| crystal | symmetry | system | theory | remark | result |
|---|---|---|---|---|---|
| PdSi (palladium monosilicide) | Pnma | unsupported (100) film with a thickness of 0.84 nm, made, 12 atomic layers, both faces Si-terminated and cut 0.97 Å above the next Pd layer, 300 K, current along [001] | PBEsol + non-self-consistent spin-orbit coupling on rescaled r2SCAN geometries | not checked against measurements | ballistic Landauer conductance per width 2.49 G₀/nm; ballistic conductance per unit cross-sectional area 0.232 ×10¹⁵ S/m²; per-area ballistic conductance ratio (G/A)/(G/A)_bulk 0.501; relative conductivity σ/σ$_{bulk}$ (constant-τ approximation, same τ for both) 0.237 |
| zero-bias MIM junction of FE Hf$_{0.5}$Zr$_{0.5}$O$_{2}$(001) (Pca2_1) with Ti(0001) on both sides | - | 8 cation planes thick, ordered alloy, hcp Ti strained to fit the film, abrupt single-domain model, polarization counted from cubic fluorite, polarized from bottom to top, with one O moved from the film's outermost layer into the electrode at the bottom interface, one per 79 Å², neutral cell, planes counted from the interface that the polarization points away from | r2SCAN+rVV10 | not checked against measurements; the film became distorted at an interface | PDOS of cation plane 1 at the Fermi level 0.13 per eV per cation; PDOS of cation plane 2 at the Fermi level 0.018 per eV per cation; PDOS of cation plane 3 at the Fermi level 0.0020 per eV per cation; PDOS of cation plane 4 at the Fermi level 0.00022 per eV per cation; PDOS of cation plane 5 at the Fermi level 0.00065 per eV per cation; PDOS of cation plane 6 at the Fermi level 0.0073 per eV per cation |
| W (wolfram) | Im$\bar{3}$m | foreign Mo atom on the (110) crystal face, unreconstructed, with the step along [1-11], on the vicinal (5 4 -1) surface with terraces 11.6 Å wide, one Mo per 8.2 Å of step | r2SCAN+rVV10 on rescaled PBEsol geometries | this method missed its lab check | energetic preference for the best step site over the best terrace site (positive for accumulation at steps) 0.17 eV; shift in step-edge energy per unit length for terrace-to-step transfer of molybdenum -20 meV/Å; base-10 logarithm of the occupation of the most favourable step site relative to the most favourable terrace site (dilute Boltzmann approximation, 25 °C) 2.8; base-10 logarithm of the occupation of the most favourable step site relative to the most favourable terrace site (dilute Boltzmann approximation, 200 °C) 1.8; base-10 logarithm of the occupation of the most favourable step site relative to the most favourable terrace site (dilute Boltzmann approximation, 400 °C) 1.2 |
| vitreous TiO$_{2}$ | - | reaction Ti-O + CH3OH → Ti-OCH3 + H-O of one molecule with one Ti-O bond, at one 1.96 Å bond picked as typical, with the attacked Ti bonded to 6 O, and the leaving O to 3 Ti at angles of 99° and 102° to the bond, with the molecule beside it, before it reacts | r2SCAN+rVV10 | a learned potential made the glass; other bonds change too | q$_{Bader}$(attacked Ti) 2.30 e; Bader charge on the leaving O atom -1.18 e; q$_{Bader}$(O of the molecule) -1.23 e; Bader charge on the transferred H atom 0.65 e |
| Sc_Si defect 3.0 Å beneath the Co/Si-terminated (100) surface of CoSi | - | - | rev-vdW-DF2 | this method missed its lab check on pure metals | energy change on moving the impurity to this site from an equivalent site 4.4 Å below the surface -0.08 eV |
| hydroxylated monoclinic HfO2(-111), with 2.3 terminal OH and 2.3 bridging OH per nm² | - | reaction O-H* + SiH2(NHtBu)2 → O-SiH2(NHtBu)* + tBuNH2 (first ligand exchange), 1.31 nm² cell | HSE06-D3(BJ)//r2SCAN+rVV10 | - | computed thin-slab band gap including surface states before the reaction 5.93 eV; vacuum-referenced highest occupied level of the unreacted slab -7.75 eV; energy of the slab's lowest unoccupied state relative to the vacuum level before reaction -1.82 eV; computed band gap of the thin slab after the reaction step (surface states included, any gas-phase product removed) 5.71 eV; vacuum-referenced highest occupied level of the reacted slab once any volatile product has desorbed -6.92 eV; energy of the slab's lowest unoccupied state relative to the vacuum level after reaction and removal of any gas-phase product -1.21 eV |
| a-InGaZnO (In:Ga:Zn = 1:1:4) | - | O atom (bonded to 4 Zn; 2.66 Å from the defect) at an O vacancy holding one H (charge -1; as H on metal; the missing O was bonded to 1 In and 2 Zn; nearest metals Zn at 1.6 Å, Zn at 1.8 Å, In at 1.8 Å, In at 2.8 Å and Zn at 2.8 Å) | r2SCAN | not checked against measurements; a learned potential made the glass; metals trap two of the electrons, and in HSE06 such forms are almost never as stable as charge +1; without the cell's charged background, about 0.2 eV higher per unit of positive charge; with the core hole its sign may differ | initial-state O 1s core-level shift (CLS) from the mean O binding energy in the defect-free film -0.42 eV; O 1s binding energy shift in the initial-state approximation, relative to the same atom without the defect -0.06 eV |
| the reaction TiF4* → TiF3* + F* on Al-terminated Al3Ti(110) precovered with 7.1 CH3 per nm² | - | 1.4 nm² cell | harmonic transition-state theory on r2SCAN+rVV10//rev-vdW-DF2 | the same calculation in rev-vdW-DF2 missed its lab check on clean surfaces' barriers; the layer has a lower arrangement that the search missed; counts from the reactant's rearranged layer; the top may be too high, as its layer is in a higher form than the reactant's; the search may have missed a lower arrangement of the layer; the layer is metastable; may be too fast, as any rise to the separated fragments isn't counted | log10 of the reactive sticking probability at 300 °C, assuming no blocking by the layer 0.0 |
| wurtzite aluminium nitride | - | Y–Si complex (YAl–SiAl), charge 0, spin 1/2, about C1 symmetry, nucleus: Si with 4 N at 1.76 to 1.87 Å, part of the defect and with the most spin | r2SCAN on HSE06 geometries | the isotropic part lacks core polarization | isotropic hyperfine interaction with the ²⁹Si nucleus -101 MHz; anisotropic ²⁹Si hyperfine constant b (A∥ = a + 2b) -19.5 MHz |
| a-InGaZnO (In:Ga:Zn = 5:1:6) | - | O atom (bonded to 2 In and 1 Zn; 3.21 Å from the defect) at an O vacancy (charge 0; the missing O was bonded to 4 Zn; nearest metals Zn at 1.5 Å, Zn at 1.6 Å, Zn at 1.7 Å, Zn at 2.9 Å and Zn at 3.2 Å) | r2SCAN | such values missed their lab check; a learned potential made the glass | ¹⁷O QCC (C_Q) 4.37 MHz; asymmetry η$_{Q}$ of the quadrupole coupling tensor 0.62 |
| perovskite CaTiO3 with 1 La for Ca and 1 K for Ca in 8 formula units | - | lowest arrangement found, stress-free, space group R3 | HSE06 on r2SCAN+rVV10 geometries | not checked against measurements | computed band gap 4.17 eV |
| diamond C(111):H surface (one H per top-layer C) | - | band of the rock of CH3 bonded to N (the highest in wavenumber of 4 such; 3 modes per cell) at the reacting site after the step C-H* + Hf(NMe2)4 → C-Hf(NMe2)3* + HNMe2, 0.9 nm² cell | rev-vdW-DF2 | the product may have lower forms | harmonic vibrational frequency (intensity-weighted average) 1233 cm-1 |
| c-elemental silicon | - | Cu–Sn complex (Cu$_{i}$–Sn$_{Si}$), charge 0, spin 1/2, about C2v symmetry, nucleus: Si with 4 Si at 2.34 to 2.36 Å, 4.77 Å from the atom with the most spin, mean of 2 alike | HSE06 | probably depends on the cell's size | Voronoi atomic spin population ρ 0.020 electrons; s-projected spin magnetization within the atom's PAW sphere 0.006 electrons; N$_{p}$↑ − N$_{p}$↓ in the atom's PAW sphere 0.005 electrons |
| gaseous Zr(NHtBu)(OMe)3 | - | name: (tert-butylamido)trimethoxozirconium | G0W0@ωB97X-D3(BJ)//ωB97X-D3(BJ) | not checked against measurements | vertical ionization energy from occupied level 1 (counted from the HOMO, degenerate levels as one) 8.3 eV; vertical ionization energy from occupied level 2 (counted from the HOMO, degenerate levels as one) 9.9 eV; vertical ionization energy from occupied level 3 (counted from the HOMO, degenerate levels as one) 10.2 eV; vertical ionization energy from occupied level 4 (counted from the HOMO, degenerate levels as one) 10.9 eV; vertical ionization energy from occupied level 5 (counted from the HOMO, degenerate levels as one) 11.0 eV; vertical ionization energy from occupied level 6 (counted from the HOMO, degenerate levels as one) 12.0 eV |
| bare β-Ga$_{2}$O$_{3}$ (010) surface | - | F atom (bonded to 2 Ga of the surface) of reacted HF (split into F (on Ga) and H (on O)), coverage 0.73 per nm² | HSE06 ΔSCF on r2SCAN+rVV10 geometries | its lab check passed, but had no case like this; the surface is metastable, as it has a lower form; other products may be lower | F 1s BE (vs. E$_{vac}$ of the adsorbate-free surface, one-point calibration to experiment) 691.35 eV |
| bixbyite In2O3 | Ia-3 | Mg on In's site next to N on O's site, charge +2, C1 symmetry, local vibrational mode: the 2nd highest of 2, in a phonon gap | PBEsol at r2SCAN's lattice | its lab check passed, but had no case like this; may lie within the host's longitudinal optical band | harmonic frequency ω 262 cm-1 |
| WF$_{6}$ on clean ZrN(100) | - | coverage 0.73 per nm², intact | vdW-DF2 | the same calculation in r2SCAN+rVV10 missed its lab check | adsorption energy E$_{ads}$ (negative = exothermic) -4.53 eV |
| reaction Ru(C2H5)Cp(CO)2* + O* → Ru(C2H4)Cp(CO)2* + OH* on Ru(10-11) | - | - | optB88-vdW//rev-vdW-DF2 | this method puts whole depositions too far uphill; a ligand is bound by another atom than usual; an adsorbate's ring lies on the surface, and has nearly left its metal | ΔE$_{r}$ (each adsorbed species calculated separately) -1.15 eV |
| P63mc 4H-SiC with 1.56% substitution of Si by S (7.6×10²⁰ cm⁻³) | - | periodic array of neutral dopants, site beside 4 C (hexagonal), at the undoped r2SCAN lattice, site symmetry m, no spin-orbit coupling | HSE06 on r2SCAN geometries | not checked against measurements; another form is close in energy, and other methods may prefer it; one dopant per cell can't show mixed charge states | free carriers per dopant in the host bands 0.00 |
| wurtzite ZnO | P63mc | Ag on Zn's site next to Na on Zn's site, charge 0, spin 1, about Cs symmetry, nucleus: Zn with 4 O at 1.95 to 2.02 Å, 3.25 Å from the atom with the most spin, mean of 2 alike | r2SCAN on HSE06 geometries | the isotropic part lacks core polarization | ⁶⁷Zn Fermi contact parameter a -4.73 MHz; axial hyperfine parameter b(⁶⁷Zn) (where A∥ = a + 2b) 0.57 MHz |
| zinc-blende gallium monoarsenide | - | vacancy–C complex (VAs–CAs), charge -1, spin 1/2, about C1 symmetry, nucleus: Ga with 3 As at 2.50 to 2.65 Å and 1 Ga at 2.84 Å, 3.51 Å from the atom with the most spin | r2SCAN on HSE06 geometries | this charge is never the stable one | Voronoi atomic spin population ρ 0.040 electrons |
| oxygen vacancy, amorphous InGaZnO$_{4}$, 270 K/ps cooling | - | 168-atom sample no. 2 | HSE06 (relaxed in HSE06) + transition-state theory with r2SCAN prefactors | a learned potential made the glass; not checked against measurements; corrected for the glass's own relaxation | log10 of the Arrhenius prefactor of the diffusivity in cm²/s for charge +2 between 100 and 400 °C 1.2 |
| 4H-carborundum | - | S–Mg complex (SC–MgSi), 4H polytype, charge 0, C3v symmetry, local vibrational mode: the highest of 3, mostly of atoms other than the defect's Mg, 2-fold degenerate | r2SCAN | may lie within the host's longitudinal optical band | maximum kinetic energy distribution (KED) fraction among the 3 carbon atoms 2.02 Å from the defect's magnesium 0.23; mode KE fraction on one C at 2.02 Å from defect Mg (2nd highest of 3 values) 0.20; squared amplitude of the normalised mass-weighted eigenvector on a C atom 2.02 Å from the defect Mg, 3rd largest of 3 such values 0.20 |
| non-crystalline In-Ga oxide of metal composition In:Ga = 1:5 | - | O atom (neighbours Ga at 1.80 Å (which has 4 O), Ga at 1.90 Å (5 O), Ga at 2.10 Å (5 O)), defect-free, quenched sample 4, 1 eV broadening, energy scale calibrated to ZnO's measured peak | r2SCAN with half a core hole | such values missed their lab check; a learned potential made the glass | O K-edge XANES onset energy at σ = 0.25 Mb 532.52 eV; normalized first moment of the O K-edge XAS spectrum over 528–548 eV 539.29 eV; O K-edge XANES peak energy (peak 1 of 2) 534.3 eV; O K-edge absorption peak energy (2nd of 2 peaks) 539.3 eV |
| vapor-phase abstraction reaction of B(CH$_{3}$)$_{3}$ with oxygen atoms producing B(CH$_{2}$)(CH$_{3}$)$_{2}$ and OH | - | - | PW6B95-D3(BJ)//ωB97X-D3(BJ) | the same calculation in ωB97M-V missed its lab check on activation energies | ΔH‡(298 K) relative to separated reactants on the triplet surface 2.4 kJ mol⁻¹ |
| HfZrO$_{4}$ (hafnium zirconate) | Pc | vacancy–La complex (VO–LaHf), polar orthorhombic phase, Hf and Zr in alternate (001) planes, charge +1, on the O site with 2 Hf at 2.04 to 2.13 Å and 1 Zr at 2.17 Å, atom: Hf with 6 O at 1.99 to 2.23 Å, 2.4 Å from the defect | r2SCAN ΔSCF | such values missed their lab check, which had only other elements; the frozen core may make Hf's shifts 10 to 20% too large | Hf 4f binding energy shift with respect to the pristine bulk 0.15 eV; Hf 4f initial-state CLS vs. defect-free bulk 0.13 eV; ΔE$_{B}$(Hf 4f) due to final-state effects (vs. the pristine host) 0.02 eV |
| hafnon (hafnium(IV) silicate) | - | vacancy–S complex (VO–SO), in the lowest form on its migration path | PBEsol | not checked against measurements | Ω$_{rel}$ at q = 0 6.2 Å³ |
| substitutional Ga on the Al site near the interface of Al$_{2}$O$_{3}$ on GaN(0001) | - | 2.2 Å into the amorphous Al2O3 from interface 1, the Ga face, (0001), of GaN against Al2O3, at a site bonded to 5 O | HSE06 | one site in one model; shallow levels aren't counted; includes a wider rearrangement of the stack | charge state stable throughout the band gap of GaN 0.00 e |
| polar orthorhombic (Pca21) HfO2 with Sc on 6.25% of the cation sites and compensating vacancies on 1.56% of the O sites | - | clamped to the polar phase's (001) plane at +2% biaxial strain, in its own lowest orientation, one quasi-random Hf30Sc2O63 cell | r2SCAN | not checked against measurements | energy relative to the polar orthorhombic Pca2_1 film -15.5 meV per formula unit |
| TMS-functionalized α-cristobalite SiO$_{2}$(101) with 2.4 O-TMS and 2.4 OH per nm² | - | N atom (in a molecule with no bond to the surface; bonded to 2 C and Zr; one of 3 alike) of intact adsorbed ZrCp(NMe2)3, coverage 0.61 per nm² | PBEsol ΔSCF on r2SCAN+rVV10 geometries | its lab check passed, but had no case like this; one of several forms of this termination | N 1s BE (vs. E$_{vac}$ of the adsorbate-free surface, one-point calibration to experiment) 402.21 eV |
| bare Co(0001) | - | surface Co atom (bonded to H and 9 Co; level with the adsorbate-free surface's top heavy atom; one of 2 alike) beside the adsorbed product of the step OH* → O* + H* (earlier: OH is adsorbed alone), coverage 1.19 per nm² | r2SCAN+rVV10 | the product may have lower forms | Co–H bond length 1.77 angstrom; d$_{min}$(Co–Co) 2.38 angstrom; d$_{max}$(Co–Co) 2.52 angstrom |
| bare Ir(111) surface | - | band of the Ir-H stretch of IrH bonded to 9 Ir and Si (one mode per cell) at the reacting site after the step SiH3* → SiH2* + H* (earlier: SiH4 dissociates at its bond to H), 1.0 nm² cell | rev-vdW-DF2 | such values missed their lab check in r2SCAN+rVV10; one H had left the Si atom beforehand, which the equation doesn't show; the product may have lower forms | harmonic frequency ω 2081 cm-1 |